Q: What does ωB97M-V/C-PCM//B3LYP-D4 give for the reaction of H₃PO₄ with MoO₂(OH)–OMoO₂OH (model compound for MoO₃) that cleaves the Mo–O linkage in aqueous solution (no added explicit waters, c(etchant) = 1 mol dm⁻³, path starting with coordination of the new group to the metal) (remark: this method missed its lab check; includes the metal's uptake of water; the metal may hold too few waters; forms with a further bridge, which can be much lower, were left out)?
A: The Gibbs free energy of the reactant complex relative to the separated reactants at 25 °C is 11.8 kJ/mol, the G(TS1) − G(separated reactants) for Mo–O formation at 25 °C is -1.3 kJ/mol, the Gibbs energy change at 25 °C from the separated reactants to the first intermediate (bond uncleaved, metal bearing a new group other than water) is -15.1 kJ/mol, the relative Gibbs energy of TS2 (hydrogen transfer, 25 °C, separated reactants as zero) is 15.7 kJ/mol, the ΔG(IM2) relative to isolated reactants (bond unbroken, new metal-bound group other than H₂O, T = 25 °C) is 13.1 kJ/mol and the Gibbs free energy of TS3 (Mo-O bond cleavage) relative to the separated reactants at 25 °C is 29.1 kJ/mol.

Q: What does PBE0-D3(BJ)/SMD//B3LYP-D4 give for the aqueous oxidation of the Si-B bond of Si(OH)3-BH3⁻ (a cluster model of boron-doped silicon) by HO2⁻ (3 additional explicit water molecules, 1 M etchant, single-step oxidation) (remark: this method missed its lab check; continuum solvation is poor at so high a charge)?
A: The Gibbs free energy of the reactant complex relative to the separated reactants at 25 °C is 12.4 kJ/mol, the ΔG‡ (separated-reactant reference), Si-O and B-O formation with Si-B and O-O rupture and H transfer, 25 °C is 76.8 kJ/mol and the Gibbs energy ΔG of the post-reactive complex relative to the reactants at infinite separation (25 °C) is -468.5 kJ/mol.

Q: What does ωB97M-V/SMD//B3LYP-D4 give for the cleavage of the Si–N bond of the silicon nitride cluster model SiF₃-NHSiH₃ by HF in aqueous solution (1 extra explicit H2O, etchant concentration 1 mol/L, stepwise via adduct) (remark: this method missed its lab check)?
A: The Gibbs free energy of the reactant complex relative to the separated reactants at 25 °C is 24.8 kJ/mol, the Gibbs free energy of the first transition state (Si-F bond formation and H transfer) relative to the separated reactants at 25 °C is 29.8 kJ/mol, the Gibbs free energy of the first intermediate (adduct) relative to the separated reactants at 25 °C is 24.9 kJ/mol, the relative Gibbs energy of TS2 (hydrogen transfer, 25 °C, separated reactants as zero) is 46.5 kJ/mol, the Gibbs free energy change from the separated reactants to the second intermediate, an adduct, at 25 °C is -29.5 kJ/mol and the free energy of the Si–O bond-forming transition state TS3 relative to the isolated reactants at 25 °C is -20.4 kJ/mol.

Task: estimate the ωB97M-V/C-PCM//B3LYP-D4 result for hydrolysis of the Sc–N bond in the ScN cluster model Sc(OH)F(H₂O)-NHSc(OH)₂(H₂O) by H2O in aqueous solution (microsolvated by 3 additional waters, hydrolysis in pure water) (remark: this method missed its lab check; includes the metal's uptake of water; the metal may hold too few waters; forms with a further bridge, which can be much lower, were left out).
Answer: Gibbs free energy of the reactant complex relative to the separated reactants at 25 °C -101.3 kJ/mol, G_rel(TS) referenced to separated reactants, Sc-N bond cleavage plus H transfer, 25 °C -33.7 kJ/mol and Gibbs energy ΔG of the post-reactive complex relative to the reactants at infinite separation (25 °C) -164.3 kJ/mol

Task: estimate the ωB97M-V/C-PCM//B3LYP-D4 result for the aqueous cleavage of the Si-Si bond of SiH3-SiH3 (a cluster model of silicon) by HF (1 further explicit water, etchant at 1 mol/L, direct path with no adduct) (remark: this method missed its lab check).
Answer: Gibbs free energy of the reactant complex relative to the separated reactants at 25 °C 29.7 kJ/mol and Gibbs energy ΔG of the post-reactive complex relative to the reactants at infinite separation (25 °C) -69.4 kJ/mol

Task: estimate the LC-ωPBE-D3(BJ)/SMD//B3LYP-D4 result for the H₂O₂-induced oxidation in water of the Ge–Si linkage in a GeH₂(SiH₃)–SiH₃ cluster representing SiGe (stepwise oxidative pathway, 1 M etchant, 2 added explicit waters) (remark: this method missed its lab check).
Answer: Gibbs free energy of the reactant complex relative to the separated reactants at 25 °C 26.4 kJ/mol, free energy of the intermediate before bond cleavage with respect to the isolated reactants at 25 °C 127.5 kJ/mol, Gibbs energy of the second transition state relative to the separated reactants (Ge-O forms, Ge-Si breaks, O-O breaks and H transfer, 25 °C) 158.7 kJ/mol and Gibbs energy ΔG of the post-reactive complex relative to the reactants at infinite separation (25 °C) -393.3 kJ/mol

Q: What does ωB97M-V/SMD//B3LYP-D4 give for the aqueous cleavage of the Si-N bond of Si(NHSiH3)(NH2)2-NH2 (a cluster model of silicon nitride) by two HF (3 further explicit waters, etchant at 1 mol/L, its parts already together, associative path) (remark: this method missed its lab check)?
A: The Gibbs free energy of the reactant complex relative to the separated reactants at 25 °C is -13.9 kJ/mol, the G(TS1) − G(separated reactants) for Si–F formation at 25 °C is -0.1 kJ/mol, the Gibbs free energy of the first intermediate (adduct) relative to the separated reactants at 25 °C is -48.9 kJ/mol, the Gibbs free energy change from the separated reactants to the second intermediate, an adduct, at 25 °C is -48.9 kJ/mol, the Gibbs energy ΔG at 25 °C of transition state 2 (2 hydrogen transfers) referenced to infinitely separated reactants is -41.2 kJ/mol and the relative Gibbs energy of intermediate 3 (adduct, 25 °C, separated reactants = 0) is -78.6 kJ/mol.

Q: What does PBE0-D3(BJ)/SMD//B3LYP-D4 give for the aqueous cleavage of the Si-N bond of Si(NHSiH3)(NH2)2-NH2 (a cluster model of silicon nitride) by HF2⁻ with NH4⁺ (3 further explicit waters, etchant at 1 mol/L, its parts already together, associative path) (remark: this method missed its lab check)?
A: The Gibbs free energy of the reactant complex relative to the separated reactants at 25 °C is -1.4 kJ/mol, the G(TS1) − G(separated reactants) for Si–F formation at 25 °C is 23.6 kJ/mol, the ΔGIM relative to the sum of the isolated reactants (adduct intermediate, T = 25 °C) is -36.8 kJ/mol, the ΔG of TS2 vs. separated reactants (Si–N cleavage, 25 °C) is -6.3 kJ/mol and the Gibbs energy ΔG of the post-reactive complex relative to the reactants at infinite separation (25 °C) is -58.1 kJ/mol.

Task: estimate the ωB97M-V/C-PCM//B3LYP-D4 result for H₂F₃⁻-induced Si–O scission of Si(NH₂)(OH)₂-OSiH₃ (SiON cluster model) in water (extra explicit waters: 3, etchant: 1 M, mechanism: associative) (remark: this method missed its lab check).
Answer: Gibbs free energy of the reactant complex relative to the separated reactants at 25 °C 9.7 kJ/mol, G(TS1) − G(separated reactants) for Si–F formation at 25 °C 34.8 kJ/mol, Gibbs free energy of the first intermediate (adduct) relative to the separated reactants at 25 °C -34.1 kJ/mol, relative Gibbs energy of TS2 (Si-F formation and H transfer, 25 °C, separated reactants = 0) 7.5 kJ/mol, Gibbs free energy change from the separated reactants to the second intermediate, an adduct, at 25 °C -19.4 kJ/mol and Gibbs free energy change at 25 °C from the isolated reactants to the third transition state (transfer of hydrogen) -7.3 kJ/mol

Q: What does PBE0-D3(BJ)/SMD//B3LYP-D4 give for the reaction of HF₂⁻ with Si(C₆H₅)(OH)₂-OSiH₃ in water that breaks the Si-O bond (cluster model of a low-k film or silane monolayer) (extra explicit waters: 3, etchant: 1 M, mechanism: associative) (remark: this method missed its lab check)?
A: The Gibbs free energy of the reactant complex relative to the separated reactants at 25 °C is 6.3 kJ/mol, the G(TS1) − G(separated reactants) for Si–F formation at 25 °C is 50.7 kJ/mol, the Gibbs free energy of the first intermediate (adduct) relative to the separated reactants at 25 °C is 37.4 kJ/mol, the Gibbs free energy change from the separated reactants to the second intermediate, an adduct, at 25 °C is 42.9 kJ/mol, the Gibbs free energy of TS3 (Si-O bond cleavage) relative to the separated reactants at 25 °C is 48.8 kJ/mol and the Gibbs energy ΔG of the post-reactive complex relative to the reactants at infinite separation (25 °C) is 2.5 kJ/mol.

Task: estimate the DLPNO-CCSD(T)/CBS//B3LYP-D4 plus ωB97M-V/SMD solvation result for the aqueous cleavage of the Si-Si bond of SiH2(SiH3)-SiH3 (a cluster model of silicon) by water (no further explicit waters, etchant at 1 mol/L, direct path with no adduct) (remark: this method missed its lab check).
Answer: Gibbs free energy of the reactant complex relative to the separated reactants at 25 °C 11.9 kJ/mol, TS ΔG relative to infinitely separated reactants, Si-O bond formation, Si-Si bond cleavage and H transfer, 25 °C 189.3 kJ/mol and Gibbs energy ΔG of the post-reactive complex relative to the reactants at infinite separation (25 °C) -41.0 kJ/mol

Task: estimate the LC-ωPBE-D3(BJ)/SMD//B3LYP-D4 result for the reaction of H₃PO₄ with Ge(OH)–OGeOH (model compound for GeO) that cleaves the Ge–O linkage in aqueous solution (extra explicit waters: 3, etchant: 1 M, mechanism: associative) (remark: this method missed its lab check).
Answer: Gibbs free energy of the reactant complex relative to the separated reactants at 25 °C 10.9 kJ/mol, Gibbs free energy of the first intermediate (adduct) relative to the separated reactants at 25 °C -18.6 kJ/mol, Gibbs free energy change from the separated reactants to the second intermediate, an adduct, at 25 °C -21.4 kJ/mol and Gibbs energy ΔG of the post-reactive complex relative to the reactants at infinite separation (25 °C) -13.6 kJ/mol